Relaxed structures from a DFT study of interstitial Ni at the As core of the Frank partial of vacancy type in GaAs (F-43m)

They can include metastable forms and reference structures, such as a clean host or a free molecule. Learned potentials proposed many of the starting structures, and made any amorphous part.

The defect in the dipole's cell (As308Ga308Ni, charge +2), relaxed in r2SCAN:
617
Lattice="21.3215 -21.2769 -1.8854 20.0624 21.2769 1.9412 0 0 16.0337" pbc="T T T"
Ga 10.26 -3.705 -0.058
Ga 23.976 -14.345 0.043
Ga 26.32 -11.055 0.04
As 26.308 -8.592 0.049
Ga 7.862 -6.687 0.034
As 14.845 -4.961 0.048
Ga 24.018 -4.551 0.05
As 7.894 -4.222 0.019
Ga 3.35 -2.995 0.026
As 24.102 -2.116 0.041
Ga 29.532 -1.677 0.043
Ga 26.363 -1.224 0.026
As 3.483 -0.513 0.038
As 37.718 -0.339 0.046
As 19.118 -18.337 0.086
Ga 21.504 -17.578 0.085
As 21.613 -15.117 0.061
Ga 16.96 -14.102 0.071
As 23.999 -11.881 0.052
As 17.017 -11.637 0.064
As 30.845 -11.065 0.099
Ga 19.363 -10.95 0.062
Ga 12.442 -10.424 0.071
As 19.391 -8.499 0.058
As 12.455 -7.969 0.078
Ga 21.713 -7.759 0.056
Ga 28.527 -7.567 0.068
Ga 14.82 -7.4 0.051
As 33.08 -7.365 0.07
Ga 35.297 -6.206 0.073
As 21.715 -5.312 0.052
As 28.505 -5.168 0.056
Ga 17.193 -4.338 0.055
Ga 30.552 -3.85 0.065
As 35.29 -3.694 0.064
Ga 37.653 -2.829 0.061
As 17.24 -1.913 0.068
Ga 19.559 -1.175 0.057
Ga 12.618 -0.776 0.052
As 12.675 1.571 0.832
Ga 9.428 7.763 1.789
As 7.438 6.165 1.919
As 14.09 7.737 1.899
Ga 27.494 -14.298 2.015
As 8.964 -7.596 2.047
As 4.487 -3.88 2.029
Ga 6.868 -3.251 2.041
Ga 16.073 -1.079 2.047
As 7.121 -0.758 2.046
As 34.071 -0.287 2.043
Ga 4.796 0.283 2.009
Ga 38.957 0.463 2.049
Ga 31.873 0.999 2.03
As 22.979 1.171 2.038
As 16.221 1.323 2.047
Ga 25.291 1.944 2.034
Ga 18.506 2.106 2.034
As 4.978 2.793 1.984
As 32.162 3.477 2.018
Ga 7.388 3.555 1.993
Ga 34.549 4.032 2.02
As 25.297 4.35 2.018
As 18.508 4.535 2.011
Ga 27.645 4.916 2.016
Ga 20.812 5.303 2.008
As 34.665 6.516 2.007
As 27.73 7.347 2.001
As 20.846 7.739 1.988
Ga 30.111 7.847 2.003
Ga 23.165 8.467 1.993
Ga 16.35 8.631 1.951
As 30.135 10.302 1.993
As 23.192 10.908 1.981
As 16.352 11.068 1.973
Ga 11.712 11.446 1.956
Ga 25.534 11.576 1.984
Ga 18.654 11.882 1.977
As 25.56 14.02 1.972
As 18.655 14.335 1.963
Ga 20.992 15.097 1.967
As 21.045 17.555 1.956
As 22.694 -18.41 2.09
Ga 17.948 -17.486 2.089
As 25.15 -15.152 2.052
As 18.083 -15.009 2.073
Ga 20.446 -14.277 2.068
As 20.5 -11.814 2.065
As 27.505 -11.787 2.06
As 13.563 -11.346 2.065
Ga 22.838 -11.051 2.06
Ga 15.914 -10.722 2.069
Ga 29.673 -10.532 2.121
As 22.856 -8.592 2.06
As 15.934 -8.269 2.067
As 29.758 -8.085 2.093
Ga 25.165 -7.776 2.058
Ga 18.282 -7.627 2.064
Ga 11.313 -6.998 2.053
Ga 31.898 -6.72 2.082
As 25.158 -5.323 2.056
As 18.3 -5.187 2.062
As 11.32 -4.511 2.05
Ga 20.617 -4.46 2.059
Ga 27.405 -4.369 2.064
As 31.888 -4.222 2.071
Ga 13.723 -4.135 2.058
Ga 34.064 -2.899 2.063
As 20.685 -2.021 2.053
As 27.72 -1.942 2.053
As 13.689 -1.725 2.065
Ga 22.996 -1.257 2.05
Ga 13.911 5.346 2.066
As 11.44 5.041 2.227
As 12.66 1.601 3.315
As 10.839 7.066 3.627
Ga 12.916 8.383 3.893
As 19.971 20.877 3.941
As 12.458 -7.954 4.034
Ga 3.351 -2.978 4.022
As 17.23 -1.898 4.041
Ga 29.531 -1.685 4.023
Ga 19.549 -1.165 4.04
As 3.493 -0.491 3.99
Ga 1.161 0.394 3.987
As 30.534 0.504 4.04
Ga 35.366 0.527 4.038
Ga 21.844 2.016 4.036
Ga 15.009 2.17 3.96
As 8.538 2.607 4.001
As 35.628 3.053 4.029
Ga 10.948 3.327 4.013
Ga 3.762 3.647 3.976
As 28.736 4.111 4.039
As 21.899 4.449 4.02
Ga 31.126 4.472 4.036
As 15.123 4.562 4.008
Ga 24.213 5.184 4.034
Ga 17.406 5.373 4.008
As 31.222 6.927 4.013
Ga 33.587 7.471 4.015
As 24.273 7.612 3.998
As 17.434 7.803 3.973
Ga 26.616 8.258 3.984
Ga 19.74 8.59 3.992
As 26.649 10.69 3.983
As 12.918 10.797 3.952
As 19.767 11.035 3.986
Ga 29.025 11.223 3.994
Ga 15.165 11.823 3.968
Ga 22.091 11.783 3.987
As 22.122 14.236 3.974
As 15.166 14.29 3.96
Ga 24.473 14.93 3.981
Ga 17.487 15.149 3.964
As 17.512 17.613 3.953
Ga 19.879 18.401 3.956
As 19.119 -18.34 4.095
Ga 21.505 -17.584 4.095
As 21.602 -15.121 4.076
Ga 23.958 -14.347 4.065
Ga 16.963 -14.108 4.077
As 23.983 -11.884 4.071
As 17.022 -11.642 4.071
Ga 26.295 -11.05 4.067
Ga 19.37 -10.954 4.074
Ga 12.449 -10.41 4.053
As 26.298 -8.589 4.07
As 19.396 -8.502 4.069
Ga 21.721 -7.764 4.07
Ga 28.513 -7.559 4.093
Ga 14.819 -7.379 4.074
As 33.084 -7.423 4.072
Ga 7.868 -6.676 4.056
Ga 35.289 -6.232 4.075
As 21.72 -5.317 4.066
As 28.5 -5.167 4.08
As 14.837 -4.935 4.082
Ga 24.025 -4.559 4.068
Ga 17.187 -4.323 4.06
As 7.904 -4.206 4.061
Ga 30.552 -3.857 4.08
As 35.287 -3.713 4.061
Ga 37.647 -2.838 4.068
As 24.1 -2.123 4.062
Ga 26.362 -1.235 4.068
Ga 12.654 -0.738 4.081
As 37.715 -0.344 4.051
Ga 8.246 0.084 4.116
As 26.39 1.145 4.052
As 19.535 1.268 4.067
Ga 10.265 -3.671 4.151
As 10.335 -1.24 4.786
Ga 28.608 1.824 4.8
Ga 9.55 7.398 5.769
As 7.371 6.152 5.888
As 13.992 7.57 5.917
As 9.611 9.933 5.896
Ga 27.5 -14.322 6.037
Ga 29.729 -10.664 6.034
As 4.47 -3.867 6.031
Ga 6.834 -3.191 6.047
Ga 4.663 0.326 6.011
Ga 31.933 0.874 6.04
As 22.927 1.164 6.04
Ga 25.209 1.912 6.038
Ga 18.36 2.125 6.048
As 4.956 2.81 5.978
As 32.16 3.409 6.027
Ga 7.367 3.604 5.985
Ga 34.535 4.021 6.032
As 25.332 4.338 6.023
As 18.484 4.549 6.032
Ga 13.88 5.128 6.013
Ga 27.668 5.051 6.021
Ga 20.796 5.294 6.024
As 34.667 6.507 6.021
As 27.717 7.446 6.008
As 20.854 7.734 5.993
Ga 30.115 7.867 6.01
Ga 16.256 8.545 5.972
Ga 23.172 8.472 5.999
As 30.145 10.318 6.001
As 23.199 10.911 5.992
As 16.297 11.004 5.973
Ga 11.699 11.367 5.956
Ga 25.545 11.563 5.995
Ga 18.609 11.853 5.981
As 25.57 14.014 5.987
As 18.637 14.313 5.97
Ga 20.979 15.09 5.973
As 21.044 17.553 5.96
As 22.697 -18.413 6.102
Ga 17.948 -17.485 6.096
As 25.151 -15.161 6.068
As 18.083 -15.008 6.086
Ga 20.447 -14.278 6.085
As 20.505 -11.815 6.082
As 27.514 -11.818 6.063
As 13.552 -11.326 6.07
Ga 22.845 -11.053 6.086
Ga 15.912 -10.735 6.073
As 22.862 -8.595 6.08
As 15.934 -8.287 6.066
As 29.797 -8.187 6.057
Ga 25.174 -7.785 6.087
As 8.986 -7.601 6.054
Ga 18.276 -7.627 6.069
Ga 11.367 -7.111 6.063
Ga 31.904 -6.752 6.073
As 25.165 -5.331 6.08
As 18.289 -5.188 6.065
As 11.409 -4.677 6.062
Ga 20.604 -4.461 6.063
Ga 27.424 -4.402 6.102
As 31.895 -4.245 6.075
Ga 13.732 -3.993 6.071
Ga 34.08 -2.929 6.068
As 20.645 -2.024 6.056
As 27.737 -1.967 6.08
As 13.83 -1.528 6.089
Ga 22.96 -1.263 6.055
Ga 16.184 -1.014 6.054
As 6.919 -0.652 6.053
As 34.13 -0.325 6.05
Ga 38.964 0.457 6.056
As 16.011 1.393 6.076
As 12.056 3.509 6.179
As 10.371 -1.205 7.315
Ga 28.608 1.82 7.273
As 10.71 6.875 7.807
Ga 8.326 0.181 7.928
Ga 12.827 8.236 7.92
As 19.996 20.878 7.948
Ga 7.873 -6.669 8.046
As 14.841 -4.948 8.048
As 7.916 -4.197 8.026
Ga 10.274 -3.64 7.962
Ga 3.354 -2.973 8.034
Ga 26.346 -1.226 8.046
As 3.496 -0.487 8.038
Ga 1.161 0.392 8.024
As 30.532 0.494 8.038
As 26.387 1.153 8.031
As 19.541 1.267 8.025
Ga 21.847 2.016 8.041
As 8.588 2.801 7.994
As 35.629 3.048 8.035
Ga 3.768 3.641 7.984
As 28.735 4.115 8.008
Ga 10.708 4.353 8.033
As 21.904 4.449 8.026
Ga 31.127 4.472 8.014
Ga 24.216 5.185 8.009
Ga 17.376 5.363 8.045
As 31.222 6.928 8.012
Ga 33.583 7.486 8.018
As 24.273 7.613 8.007
As 17.44 7.793 7.973
Ga 26.616 8.257 8.028
Ga 19.742 8.587 7.987
As 12.885 10.693 7.956
As 26.651 10.688 8.009
As 19.757 11.033 7.985
Ga 29.024 11.222 8.005
Ga 15.125 11.782 7.968
Ga 22.085 11.785 7.99
As 22.119 14.239 7.979
As 15.151 14.263 7.966
Ga 24.469 14.939 7.981
Ga 17.474 15.137 7.97
As 17.51 17.606 7.959
Ga 19.882 18.401 7.962
As 19.118 -18.338 8.101
Ga 21.504 -17.581 8.101
As 21.615 -15.12 8.091
Ga 23.98 -14.352 8.088
Ga 16.962 -14.103 8.088
As 24.014 -11.89 8.092
As 17.019 -11.638 8.081
Ga 26.345 -11.076 8.097
Ga 19.364 -10.951 8.081
Ga 12.443 -10.419 8.084
As 26.33 -8.615 8.092
As 19.389 -8.499 8.075
As 12.456 -7.962 8.091
Ga 21.711 -7.759 8.076
Ga 28.59 -7.676 8.105
Ga 14.819 -7.389 8.059
As 33.081 -7.436 8.077
Ga 35.287 -6.239 8.085
As 21.708 -5.312 8.069
As 28.551 -5.249 8.097
Ga 24.009 -4.552 8.071
Ga 17.186 -4.319 8.066
Ga 30.562 -3.87 8.083
As 35.288 -3.719 8.077
Ga 37.647 -2.842 8.075
As 24.086 -2.116 8.059
As 17.224 -1.893 8.077
Ga 29.531 -1.698 8.059
Ga 19.544 -1.166 8.069
Ga 12.68 -0.6 8.082
As 37.714 -0.348 8.062
Ga 35.365 0.522 8.061
As 15.093 4.537 8.054
Ga 14.923 2.135 8.189
As 12.565 1.738 8.866
Ga 9.464 7.526 9.785
As 7.371 6.139 9.932
As 14.078 7.683 9.932
As 4.503 -3.862 10.034
Ga 6.888 -3.21 10.025
As 7.162 -0.697 9.996
Ga 4.806 0.286 10.016
Ga 31.873 0.994 10.044
As 22.973 1.176 10.048
Ga 25.285 1.95 10.044
As 4.963 2.789 10.001
As 32.163 3.473 10.033
Ga 7.356 3.568 9.975
Ga 34.549 4.03 10.035
As 25.293 4.355 10.032
As 18.512 4.535 10.037
Ga 27.644 4.916 10.03
Ga 20.813 5.305 10.03
As 34.667 6.514 10.023
As 27.731 7.347 10.016
As 20.849 7.742 9.999
Ga 30.112 7.846 10.018
Ga 23.167 8.473 10.007
Ga 16.335 8.608 9.971
As 9.582 9.987 9.957
As 30.138 10.301 10.009
As 23.198 10.914 9.995
As 16.313 11.045 9.978
Ga 11.712 11.356 9.962
Ga 25.54 11.586 9.999
Ga 18.625 11.873 9.985
As 25.571 14.032 9.985
As 18.646 14.327 9.976
Ga 20.987 15.099 9.981
As 21.048 17.558 9.97
As 22.687 -18.419 10.107
Ga 17.949 -17.487 10.105
As 25.17 -15.181 10.099
As 18.082 -15.009 10.093
Ga 27.541 -14.382 10.079
Ga 20.445 -14.279 10.092
As 27.539 -11.872 10.127
As 20.502 -11.815 10.085
As 13.561 -11.347 10.078
Ga 22.84 -11.052 10.085
Ga 15.911 -10.72 10.081
As 22.856 -8.593 10.078
As 15.93 -8.266 10.075
Ga 25.166 -7.78 10.078
As 8.967 -7.596 10.056
Ga 18.275 -7.622 10.077
Ga 11.314 -6.992 10.064
Ga 31.917 -6.767 10.09
As 25.158 -5.326 10.069
As 18.291 -5.181 10.072
As 11.325 -4.505 10.06
Ga 20.606 -4.454 10.072
Ga 27.412 -4.385 10.058
As 31.902 -4.257 10.08
Ga 13.729 -4.129 10.061
Ga 34.069 -2.912 10.075
As 20.672 -2.015 10.065
As 27.714 -1.954 10.051
As 13.695 -1.728 10.054
Ga 22.981 -1.251 10.063
Ga 16.069 -1.067 10.075
As 34.071 -0.294 10.058
Ga 38.956 0.461 10.06
As 16.234 1.332 10.064
Ga 18.51 2.106 10.055
Ga 14 5.287 10.077
Ga 29.78 -10.785 10.153
As 29.834 -8.263 10.152
As 11.588 4.742 10.413
As 12.741 1.484 11.387
As 10.873 6.804 11.647
Ga 12.894 8.306 11.927
As 12.457 -7.96 12.045
As 7.897 -4.217 12.049
Ga 3.348 -2.994 12.027
Ga 29.53 -1.686 12.029
As 3.483 -0.514 11.983
Ga 1.157 0.387 11.997
Ga 15.041 2.142 12.001
As 8.508 2.519 11.995
Ga 10.95 3.041 12.046
As 35.628 3.054 12.044
Ga 3.755 3.62 11.997
As 21.903 4.45 12.041
Ga 31.126 4.472 12.049
Ga 17.421 5.368 12.045
As 31.221 6.927 12.028
Ga 33.586 7.471 12.029
As 24.274 7.613 12.012
As 17.445 7.799 11.988
Ga 26.617 8.26 11.997
Ga 19.749 8.591 12.004
As 12.886 10.746 11.991
As 26.651 10.692 11.997
As 19.764 11.038 11.99
Ga 29.027 11.223 12.007
Ga 15.138 11.794 11.981
Ga 22.091 11.789 11.996
As 22.128 14.244 11.986
As 15.158 14.27 11.976
Ga 24.481 14.943 11.991
Ga 17.48 15.138 11.977
As 17.508 17.606 11.967
Ga 19.876 18.396 11.968
As 19.968 20.873 11.952
As 19.12 -18.338 12.113
Ga 21.507 -17.586 12.115
As 21.609 -15.123 12.097
Ga 23.969 -14.354 12.091
Ga 16.959 -14.106 12.093
As 23.994 -11.888 12.09
As 17.016 -11.64 12.085
Ga 26.313 -11.063 12.1
Ga 19.362 -10.951 12.086
Ga 12.447 -10.413 12.066
As 26.303 -8.599 12.083
As 19.389 -8.499 12.08
Ga 21.713 -7.759 12.08
Ga 28.519 -7.575 12.072
Ga 14.819 -7.386 12.087
As 33.107 -7.369 12.104
Ga 7.863 -6.685 12.059
Ga 35.314 -6.204 12.093
As 21.713 -5.312 12.074
As 28.509 -5.177 12.061
As 14.839 -4.945 12.087
Ga 24.016 -4.552 12.072
Ga 17.187 -4.327 12.079
Ga 30.556 -3.858 12.07
As 35.297 -3.695 12.08
Ga 37.657 -2.828 12.083
As 24.095 -2.117 12.068
As 17.23 -1.902 12.062
Ga 19.55 -1.168 12.062
Ga 26.358 -1.23 12.066
Ga 12.672 -0.825 12.106
As 37.719 -0.338 12.066
Ga 8.227 0.018 12.122
As 30.534 0.503 12.054
Ga 35.367 0.527 12.051
As 26.389 1.149 12.058
As 19.548 1.265 12.082
Ga 21.854 2.017 12.055
As 28.736 4.112 12.054
As 15.136 4.537 12.069
Ga 24.216 5.186 12.052
Ga 10.262 -3.701 12.164
As 10.331 -1.28 12.803
Ga 28.607 1.824 12.812
Ga 9.91 6.103 13.842
As 7.421 5.908 13.938
As 4.446 -3.897 14.045
Ga 6.81 -3.263 14.045
As 6.866 -0.754 14.026
Ga 4.62 0.253 14.026
As 4.914 2.719 14.001
Ga 7.311 3.422 13.99
As 32.16 3.413 14.042
Ga 34.534 4.023 14.047
As 25.336 4.336 14.038
Ga 27.67 5.053 14.035
Ga 20.806 5.294 14.047
As 34.663 6.508 14.037
As 27.715 7.448 14.023
As 14.035 7.645 13.96
As 20.859 7.733 14.008
Ga 30.114 7.867 14.025
Ga 23.176 8.47 14.015
Ga 16.307 8.582 13.988
As 30.143 10.318 14.016
As 23.196 10.909 14.003
As 16.314 11.032 13.988
Ga 11.757 11.448 14.024
Ga 25.541 11.56 14.007
Ga 18.625 11.864 13.99
As 25.565 14.011 13.998
As 18.643 14.321 13.984
Ga 20.983 15.091 13.986
As 21.042 17.55 13.973
As 22.701 -18.413 14.123
Ga 17.947 -17.484 14.114
As 25.194 -15.166 14.074
As 18.078 -15.006 14.1
Ga 27.575 -14.354 14.059
Ga 20.44 -14.277 14.096
As 20.497 -11.813 14.091
As 27.556 -11.821 14.074
As 13.55 -11.326 14.086
Ga 22.833 -11.047 14.089
Ga 15.909 -10.734 14.09
Ga 29.717 -10.524 14.087
As 22.854 -8.589 14.085
As 15.932 -8.287 14.084
As 29.764 -8.076 14.075
Ga 25.163 -7.77 14.084
As 8.977 -7.606 14.067
Ga 18.275 -7.631 14.085
Ga 11.363 -7.136 14.077
Ga 31.9 -6.702 14.094
As 25.159 -5.319 14.078
As 18.292 -5.193 14.081
As 11.409 -4.71 14.073
Ga 20.607 -4.464 14.08
Ga 27.414 -4.377 14.075
As 31.886 -4.205 14.086
Ga 13.74 -4.047 14.092
Ga 34.082 -2.912 14.084
As 20.654 -2.027 14.074
As 27.742 -1.949 14.064
As 13.838 -1.591 14.111
Ga 22.97 -1.265 14.071
Ga 16.19 -1.047 14.088
As 34.133 -0.315 14.067
Ga 38.967 0.461 14.072
Ga 31.933 0.878 14.054
As 22.934 1.163 14.058
As 16.049 1.365 14.093
Ga 25.215 1.909 14.053
Ga 18.395 2.116 14.07
As 11.649 4.205 14.115
As 18.494 4.542 14.063
Ga 13.944 5.23 14.058
As 9.779 9.928 14.146
As 10.31 -1.28 15.328
Ga 28.607 1.83 15.285
As 10.571 7.76 15.618
Ga 12.933 8.471 15.933
Ga 8.181 -0.026 15.965
Ga 1.161 0.391 16.044
As 26.393 1.154 16.049
As 8.445 2.466 16.026
Ga 3.775 3.63 16.005
As 28.735 4.122 16.024
As 21.913 4.445 16.046
Ga 31.127 4.475 16.031
Ga 24.223 5.181 16.027
Ni 10.962 5.372 16.005
As 31.22 6.93 16.029
Ga 33.582 7.486 16.035
As 24.271 7.609 16.025
As 17.452 7.797 15.993
Ga 26.615 8.254 16.045
Ga 19.755 8.585 16.005
As 26.645 10.685 16.024
As 12.992 10.874 16.012
As 19.759 11.031 16
Ga 29.018 11.218 16.02
Ga 22.084 11.776 16.005
Ga 15.221 11.873 16.003
As 22.109 14.227 15.995
As 15.187 14.329 15.99
Ga 24.456 14.917 15.997
Ga 17.506 15.169 15.99
As 17.524 17.63 15.977
Ga 19.894 18.409 15.979
As 20.001 20.883 15.965
As 30.532 0.511 16.054
Ga 35.368 0.528 16.079
As 19.553 1.258 16.051
Ga 21.859 2.012 16.064
Ga 10.833 3.042 16.142
As 35.628 3.053 16.052
As 15.054 4.565 16.099
Ga 17.369 5.368 16.059
Ga 15.015 2.175 16.171
